We ran r²SCAN on HSE06 geometries on the Si_Ge-Hf_Ge complex in α-quartz germanium dioxide (charge +1, spin 1/2, about C1 symmetry, nucleus: O with 1 Si at 1.69 Å and 1 Hf at 2.10 Å, with the most spin) (remark: HSE06, which gave the structure, may spread the hole too far) and found that its ¹⁷O quadrupole coupling constant is -8.68 MHz and its Voronoi spin population of the atom is 0.573 electrons. We ran r²SCAN+rVV10 on the removal of one surface atom as AlCl3(g) on initially clean α-Al2O3(1-102) surface with 1.6 O atoms per nm² each replaced by 2 Cl (periodic surface cell, 1.22 nm² in area) (remark: not checked against measurements; a rebuilt layer, which a real surface needn't reach; an upper bound) and found that its energy cost of removal at the easiest site found, with any ligands abstracted from the surface is 4.48 eV. When a PtSe2-supported PtSSe layer (S-Pt-Se upward) in AbC BaC registry (anion positions in capital letters, lowest plane first, strained to remove the lattice mismatch) is calculated with HSE06 on r²SCAN+rVV10 geometries (remark: not checked against measurements), the computed energy gap is 1.24 eV. We ran HSE06 at r²SCAN's lattice on the N_O-Ga_Hf complex in ordered Hf0.5Zr0.5O2 (Pc, no. 7) (polar o-phase, alternating Hf/Zr (001) layers, q = +1, 3-coordinate O site, defect point group C1) and found that its N–O bond length at the defect is 1.370 Å. We ran r²SCAN ΔSCF on r²SCAN+rVV10 geometries on a C atom (bonded to H and 2 C, and to 2 W of the surface) of intact adsorbed Mo(C6H6)2 on adsorbate-free W(110) (adsorbed at a surface density of 0.88 × 10¹⁴ per cm²) (remark: not checked against measurements; partly dissociated, with a bond stretched by over 18%) and found that its core-level C 1s binding-energy shift (relative to C bonded to H, 2 C and Mo in gaseous Mo(C6H6)2, after adding the adsorbate-free surface's work function) is -0.59 eV, its initial-state part of the C 1s shift (relative to C bonded to H, 2 C and Mo in gaseous Mo(C6H6)2, after adding the adsorbate-free surface's work function) is 1.87 eV and its final-state (screening) part of the C 1s shift (relative to C bonded to H, 2 C and Mo in gaseous Mo(C6H6)2, after adding the adsorbate-free surface's work function) is -2.46 eV. We ran rev-vdW-DF2//r²SCAN+rVV10 on adsorbed Br2 on a bare monoclinic HfO2 (-111) surface (coverage 0.76 per nm², reacted: split into Br (on Hf) and Br (on O), 1 Br-Br bond opened) (remark: not checked against measurements; other products may be lower) and found that its reactive adsorption energy relative to the gas-phase molecule (negative = exothermic) is -0.88 eV. When a bilayer of GaSe-type Ga2SSe (Se-Ga-Ga-S from the bottom) on PtSe2 in AbC BaaB stacking (sites lettered from the bottom, anions in capitals, strained to a common lattice) is calculated with rev-vdW-DF2 (remark: not checked against measurements; sensitive to the choice of valence shells), the energy relative to AbC AccA stacking is -2.76 meV per unit cell and the interlayer spacing d (between the facing atomic planes) is 3.086 Å. When 2D SnGeSe2 (SnS prototype), top Ge+Se, bottom Sn+Se (PE phase, fully optimized cell) is calculated with DFT-PBEsol (remark: not checked against measurements), the energy referenced to the polar state is 35.96 meV per 4-atom cell. When an O vacancy with added H near the interface of amorphous Al2O3 on β-Ga2O3(-201) (6.0 Å into the β-Ga2O3 from interface 1) is calculated with DFT-HSE06 (remark: one site in one model; the passivant doesn't stay bonded at the defect), the net spin magnetic moment in charge state +2 is 1 μB, the d_min of the H atom (bond to O, q = +2) is 0.972 Å, the IAO charge of the H atom, charge state +2 is 0.38 e and the largest atomic Hirshfeld spin population, on Ga, charge state +2 is 0.34 μB. When a neutral S atom on As's site in clean (111)A surface of GaAs with 2×2 reconstruction (slab model with a 1.66 nm² lateral cell) is calculated with RPBE//r²SCAN+rVV10 (remark: r2SCAN+rVV10 missed its lab check; may include the trapping of the dopant's carrier), the segregation energy from layer 6 to a threefold site in layer 2, negative if favored is -0.45 eV and the energy of the atom in the fourth layer relative to the sixth layer is -0.08 eV. When the etch step (*Si)2(*SiH)Si(NH2) + H2O(g) → (*Si)2Si(NH2)(OH) + *SiH2 (H2O breaking the Si-Si dimer bond) on Si(100)-(2×1) fully covered by NH2–Si–Si–H dimers, all oriented the same way within the row (simulation box with 1.18 nm² in-plane area) is calculated with r²SCAN+rVV10, the ZPE correction to E_ads (before reaction) is 0.09 eV and the zero-point energy correction to the reaction energy relative to the separated reactants is 0.03 eV. When a Zn atom (bonded to 4 O; to 5 O without the defect; 2.34 Å from the defect) at an O vacancy holding one H (charge +1; as H on metal; the missing O was bonded to 1 Ga and 3 Zn; nearest metals Zn at 1.8 Å, Zn at 2.0 Å, Zn at 2.3 Å, Ga at 2.9 Å and Zn at 3.4 Å) in amorphous oxide with a metal composition of In:Ga:Zn = 2:1:3 is calculated with HSE06 on r²SCAN geometries (remark: such values missed their lab check; a learned potential made the glass), the ⁶⁷Zn C_Q is -11.1 MHz. We ran HSE06 ΔSCF on r²SCAN geometries on the Va_N-Ge_Si complex in beta-silicon nitride (charge +3, on the N site with 3 Si at 1.73 Å, atom: Ge with 3 N at 1.75 to 1.76 Å, part of the defect) (remark: such values missed their lab check) and found that its Ge 2p binding energy minus that of germanium substituting for silicon in charge state 0 is 2.41 eV. We ran DFT-HSE06 on near-interface H interstitial in Al2O3/Si(001) (d = 1.0 Å into a-Al2O3 from the lower Si(001) interface (#2), bound to 1 O (q = +1) and to 1 Si (q = -1)) (remark: one site in one model; shallow levels aren't counted; its depth differs with its charge) and found that its charge state of lowest formation energy with EF at the silicon valence band edge is 1 e and its thermodynamically stable charge state for EF at the Si CBM is -1 e. We ran r²SCAN+rVV10 with PBEsol's Born charges and ε∞ on perovskite BaTiO3 with 2 K for Ba and 2 Nb for Ti per 8 formula units (one SQS model, zero stress, Cm phase, pseudocubic setting a ≤ b ≤ c, monodomain state at 0 K, mechanically clamped) (remark: this method missed its lab check; the cell is polar, so this may be a frozen ferroelectric's response) and found that its average static permittivity ⟨εs⟩ is 108, its static κ along the a axis is 144, its static dielectric tensor component εbb is 144 and its εc(0) is 36.6. We ran harmonic transition-state theory on RPBE//rev-vdW-DF2 on the reaction cyclo[C(CH3)(SiCl3)CHCHCHCH]* → cyclo[C(CH3)(SiCl2)CHCHCHCH]* + Cl* on Si-terminated HfSi(210) (axes b < c < a) (remark: the reactant is unbound in this method, so this means little) and found that its log10(kf/s⁻¹) at 200 °C is 1.7, its log10(kf/s⁻¹) at 300 °C is 3.7 and its log10(kf/s⁻¹) at 400 °C is 5.1. We ran RPBE at r²SCAN's lattice on the H_i-S_P complex in gallium phosphide (defect charge 0, point group C3v) and found that its bond length r(H–Ga) at the defect centre (64-site cell, one-point Brillouin-zone sampling) is 1.647 Å and its mean bond length d_S–Ga from the defect S to its 3 nearest Ga atoms (64-atom host supercell, 1×1×1 k-mesh) is 2.378 Å. We ran ωB97X-D3(BJ) on the reactant complex of the gas-phase oxidative addition PtCl2(CO) + SiHCl3 → PtH(SiCl3)Cl2(CO) (singlet) and found that its length of the Si–H bond that is cleaved in the reaction is 1.46 Å, its Mayer bond order (MBO) of the Si–H bond cleaved during the reaction is 0.95, its Pt–Si separation for the bond created by the reaction is 3.57 Å, its Pt–Si Mayer BO (bond made in the reaction) is 0.00, its Pt–H separation for the bond created by the reaction is 4.05 Å and its Pt–H Mayer BO (bond made in the reaction) is 0.00. When N on O's site in Si2N2O (Cmc21) (net spin 1 μB at charge 0 and 0 μB at charge -1) is calculated with HISS (remark: this method missed its lab check), the charge-state transition level (0/−) referenced to the VBM is 2.67 eV and the charge-state transition level (0/−) under the CBM is 4.76 eV. We ran rev-vdW-DF2 on the band of the Si-O stretch of OH bonded to Si (mixed with the bend of OH bonded to Si; motion of the slab's own bonds; the lower in wavenumber of 2 such; one mode per cell) at the reacting site before the step O-MoOCl3* + H2S → O-MoOCl2(SH)* + HCl (earlier: MoOCl4 binds at O-H and loses Cl as HCl) on hydroxylated α-cristobalite SiO2(101) (single silanols, 4.9 OH/nm²) (computational cell 1.6 nm² in area) (remark: such values missed their lab check in r2SCAN+rVV10; less sure, as it couples to atoms that were held) and found that its harmonic frequency ω is 850 cm-1. When gaseous ZrMe3 (name: trimethylzirconium) is calculated with binary-encounter-Bethe (BEB) theory on G0W0 levels//ωB97X-D3(BJ) (remark: not checked against measurements), the maximum total electron-impact ionization cross section is 16.5 Å² and the electron ionization (EI) cross-section peak energy is 65 eV. When the recoil ejection of F from the surface of aluminum (100) (clean starting surface, added fluorine coverage 12.6 nm⁻²) (single trajectory, topmost F bonded to 2 Al atoms of the slab and given 9.717 eV of kinetic energy along the outward normal, 1.27 nm² supercell, T = 0 K) is calculated with r²SCAN molecular dynamics (remark: the fragment may still share charge with the slab where its flight was stopped), the maximum attractive force on the departing F atom is 4.36 eV/Å, the F rise at F_max is 0.63 Å, the exit angle relative to the surface normal as the fluorine breaks free is 0 °, the in-plane kinetic energy of F on leaving the surface is 0.00 eV, the Ek(slab) when the F gets clear of the surface is 0.83 eV and the largest displacement of any substrate atom when the fluorine atom breaks free of the surface is 0.59 Å. We ran harmonic transition-state theory on RPBE//rev-vdW-DF2 on the dissociation of adsorbed SiH2Cl2 into adsorbed SiH2Cl and Cl on the Si-terminated C54-TiSi2(111) surface precovered with 1.7 C6H6/nm² (slab area 1.82 × 10⁻¹⁴ cm² per cell) (remark: the saddle has no imaginary mode on a rigid slab) and found that its common logarithm of the rate constant of the back reaction in s⁻¹ per site, at 300 °C and unit coverages is 7.5 and its log₁₀ of the reaction probability per gas-surface collision at 300 °C, without blocking by the layer is -8.2. We ran rev-vdW-DF2 on an ordered monolayer of the alcohol C8H18O (R-OH → RO* + ½ H2, R = octyl) on bare Ni(111) substrate (areal density 5.5 nm⁻², 2-molecule supercell) (remark: this kind of calculation missed its lab check) and found that its monolayer thickness d between the uppermost atoms of the uncoated substrate and of the molecules, neglecting H is 10.9 Å.